Compound & System & Method & Remark & Lower limit of log10 of the uptake rate on Cl-terminated SiGe over that on SiO2 (400 °C) & Lower limit of log10 of the uptake rate on Cl-terminated SiGe over that on SiO2 (500 °C) & Lower limit of log10 of the uptake rate on Cl-terminated SiGe over that on SiO2 (600 °C) & Upper limit of log10 of the uptake rate on Cl-terminated SiGe over that on SiO2 (400 °C) & Upper limit of log10 of the uptake rate on Cl-terminated SiGe over that on SiO2 (500 °C) & Upper limit of log10 of the uptake rate on Cl-terminated SiGe over that on SiO2 (600 °C) \\
\hline
Si0.5Ge0.5(100)-(2×1), with one Cl on each dimer atom versus amorphous SiO2 with 4.1 OH per nm² & initial uptake of BCl3 with no inhibitor, p_precursor = 10 Pa & transition-state theory on ωB97M-V//r2SCAN+rVV10 (no better than guessing on published processes) & r2SCAN+rVV10 missed its lab check on sticking probabilities; first steps on ideal surfaces, not a film's selectivity; one patch of a glass that a learned potential made; the limits are for a further step that takes 1 s or no time; the slab has a lower form; this approach missed its lab check on selectivity & -22.4 & -21.2 & -20.2 & -14.6 & -12.7 & -11.2 \\